First-principles data

Formula, Space group, System, Functional, Remark, Theoretical bandgap [eV], experimental value
Ni2AgSn4, C2/m, -, HISS, -, 0.0, -
WFeIr2, "I4/mmm, No. 139", "(100) surface, 3.8 Å thick", LDA+SOC, -, 0.0, -
BeAg2SnTe3S, "P1, No. 1", -, HSE06, -, 1.3, -
Pb4Sn2S2Te3Se, "Amm2, No. 38", -, HSE06, "doubtful: the cells may differ in a second way, such as a distortion that only some of them made, so their differences needn't come from the stated change", 1.0, -
Cr2Rh3Pt4, "C2/m, No. 12", "(001) surface, 22.9 Å thick", PBEsol, not the ground state, 0.0, -
brookite TiO2, -, "(010) surface, 9.2 Å thick", HSE06, -, 4.1, "bulk TiO2 (brookite, Pbca): band gap 3.2 eV"
Ba2Sr3Ca4, C2/m, -, HISS+SOC, -, 0.0, -
V2Fe3Si, "P63/mmc, No. 194", "(10-10) surface, 12.0 Å thick", PBEsol, doubtful, 0.0, -
TaV7Cr2Mn2, "I4mm, No. 107", -, r²SCAN, -, 0.0, -
La6GeSe5, "C2/m, No. 12", "(010) surface, 6.4 Å thick", HSE06, -, 0.0, -
SrNi2Ge2, I4/mmm, "(101) surface, 7.6 Å film", HISS, -, 0.0, "bulk SrNi2Ge2 (ThCr2Si2 type, I4/mmm): band gap 0 eV (a metal, no gap)"
AgIn4, "I4/m, No. 87", "(100) surface, 10.3 Å thick", HSE06, -, 0.0, -
GdHg, -, "(110) film, about 13 Å thick", HSE06, -, 0.0, -
Mn2FeB2, "P4/mbm, No. 127", -, HSE06, -, 0.0, -
BaZrP2, C2/m, -, HSE06, -, 0.0, -
Rb2OsCl4Br2, "I4/mmm, No. 139", "(101) surface, 11.6 Å thick", HSE06, -, 1.3, -